Computed values

## F2 adsorption complex on clean Ir(111), coverage 0.98 per nm², reacted: split into 2 × F (on Ir), 1 F-F bond opened
vdW-DF2 results
remark: the same calculation in r2SCAN+rVV10 missed its lab check
reactive adsorption energy from the gas (negative if exothermic): -4.97 eV

## W (Im-3m), free-standing 1.35 nm thick (110) film, 6 atomic layers
r²SCAN results
remark: not checked against measurements
excess energy over the bulk crystal (0 K): 0.521 eV/atom
excess energy per nominal surface area (0 K): 3.52 J/m²

## gaseous Zr(SH)4, name: tetrakis(sulfanyl)zirconium
B2GP-PLYP-D3(BJ)//ωB97X-D3(BJ) results
remark: not checked against measurements
vertical ionization energy: 9.72 eV
adiabatic ionization energy: 9.03 eV
vertical electron affinity: 0.92 eV
adiabatic electron affinity: 1.51 eV
anion vertical detachment energy: 1.81 eV

## Ru(tmm)(CO)3 adsorbed on Ru/Si-terminated CsCl-type RuSi(110) precovered with 2.4 tmm per nm², 1.7 nm² cell, tmm: trimethylenemethane
optB88-vdW//rev-vdW-DF2 results
remark: the same calculation in rev-vdW-DF2 missed its lab check on clean surfaces
adsorption energy (negative if bound): -0.76 eV
change in adsorption energy from the clean surface (positive if weaker): -0.20 eV

## gas-phase reaction W(C2Me2)(CO)5 → W(CO)5 + butyne, C2Me2: 2-butyne, butyne: 2-butyne
r2SCAN-D4//PBE0-D3(BJ) results
remark: this method missed its lab check
bond dissociation enthalpy at 298 K: 129.4 kJ/mol

## 4-layer stack of BN in Ab Ca Bc Cb stacking, stacking sequence read from the bottom up, capital letters denote anions
optB86b-vdW results
remark: not checked against measurements
spacing between the facing atomic planes of layers 1 and 2 (from the bottom): 3.258 Å
spacing between the facing atomic planes of layers 2 and 3 (from the bottom): 3.247 Å
spacing between the facing atomic planes of layers 3 and 4 (from the bottom): 3.271 Å

## an isolated pair of neutral Pd and I atoms, lowest electronic state found, relative to the separate atoms
scalar-relativistic PBE0 results
remark: not checked against measurements
interaction energy (0.8 Å apart): 677.3 eV
interaction energy (0.9 Å apart): 429.6 eV
interaction energy (1 Å apart): 275.2 eV
interaction energy (1.1 Å apart): 174.9 eV
interaction energy (1.2 Å apart): 111.0 eV
interaction energy (1.3 Å apart): 70.68 eV

## bare Cu2O(111), ordered monolayer of the phosphonic acid C6H6F9O3P (R-PO(OH)2 → RPO3H* + H*, R = 1H,1H,2H,2H-perfluorohexyl, H* on a surface anion), 2.15 molecules per nm², 2 per cell
rev-vdW-DF2 results
remark: a non-stoichiometric surface may be more stable; a proton has passed between the heads, so the equation gives their average form; includes a rearrangement of the surface
number of gauche bonds in the tails: 0 per cell
mean number of bonds to the surface: 2 per molecule
mean bond length from the molecule's O to the surface's Cu: 1.95 Å